Calculated properties

[optB88-vdW//rev-vdW-DF2] SiH3Cl* on acac-precovered NiSi(111) (mixed Ni–Si termination, 1.9 acac ligands/nm²), 1.54 nm² cell, acac: acetylacetonate (remark: the same calculation in rev-vdW-DF2 missed its lab check on clean surfaces): adsorption energy, with more negative values meaning stronger binding = -0.57 eV
[transition-state theory on r2SCAN+rVV10] isolated Cl adatom on the bare Si–O–Si-reconstructed α-quartz SiO2(0001) slab (remark: this method missed its lab check on barriers; the search for paths was incomplete; the prefactor is assumed, and may be tenfold off; only a scale, as the barrier is under 3 kT): single-path hopping rate in the most favourable direction at 25 °C = 4.4e+11 s⁻¹, single-path hopping rate in the most favourable direction at 100 °C = 9.4e+11 s⁻¹, single-path hopping rate in the most favourable direction at 250 °C = 2.4e+12 s⁻¹, single-path hopping rate in the most favourable direction at 400 °C = 4.3e+12 s⁻¹